- ordered GaTe0.5Se0.5, 2D form: DFT-LDA (remark: doubtful) ionisation energy 5.57 eV
- InSe, 2D form, parallel-stacked bilayer, Se on top of In: rev-vdW-DF2 ionisation energy 5.86 eV
- WTe2, sheet, two layers, turned 180°, Te over W: DFT (PBE) ionisation energy 4.62 eV
- GeScSbSe4, sheet, two layers, parallel, Se over Se: PBE+D3(BJ) (remark: doubtful) ionisation energy 4.87 eV
- Sb2SeTe2, 2D form, parallel bilayer, Te-on-Te stacking: PBE+D3(BJ) (remark: doubtful) ionisation energy 5.26 eV
- MgCl2, 2D form: HSEsol ionisation energy 9.23 eV
- ZrS2, sheet, two layers, turned 180°, S over S: DFT-LDA ionisation energy 6.47 eV
- WO2, 2D form, parallel-stacked bilayer with O in the hollow position: DFT-LDA ionisation energy 6.51 eV